DFT results

rhombohedral BaSnGeSbAs (R3m); perturbation theory (r²SCAN); electronic permittivity, as AMSET was given it 26.5
hexagonal TlScSe2 (P6_3/mmc), temperature: 900, bands: hse06, carriers: electrons, doping: 19; perturbation theory (r²SCAN); electronic permittivity, as AMSET was given it 8.8
orthorhombic ordered Cd0.5Zn0.5Sb (Pca2_1); perturbation theory (r²SCAN); electronic permittivity, as AMSET was given it 21.5
tetragonal Ba4PdP2 (I-42d), temperature: 600, bands: hse06, carriers: electrons, doping: 19; perturbation theory (r²SCAN); electronic permittivity, as AMSET was given it 11.1
monoclinic Ag2MgGeTe4 (Pc); perturbation theory (r²SCAN); electronic permittivity, as AMSET was given it 8.9